[rev-vdW-DF2//r2SCAN+rVV10] α-cristobalite SiO2(101) with 4.9 single silanols per nm², reaction Ga-O-H* + SiMe3(NMe2) → Ga-O-SiMe3* + HNMe2 (next cycle's ligand exchange; following O-H* + GaMe3 → O-GaMe2* + CH4 and then O-GaMe2* + H2O → O-GaMe(OH)* + CH4 and then O-GaMe(OH)* + H2O → O-Ga(OH)2* + CH4; the grafted Ga is bonded to one O and one OH of the surface), 1.63 nm² cell (remark: r2SCAN+rVV10 missed its lab check on barriers; a higher saddle may lie on the way; the barrier may be largely the molecule's release from another site; the starting surface has a lower form): E(TS) − E(adsorbed reactants) = 1.22 eV, transition-state energy relative to the separated reactants = -0.11 eV, transition-state energy relative to the adsorbed products = 0.90 eV
[RPBE//r2SCAN+rVV10] Ge(001) 2×1 surface without co-adsorbates, reaction H* + H* → H2(g) (recombinative desorption) at facing atoms of two dimer rows (Ge-H and Ge-H), surface cell area 2.56 nm² (remark: r2SCAN+rVV10 missed its lab check on barriers): barrier height = 1.56 eV, barrier for the back reaction of the adsorbed products = 1.22 eV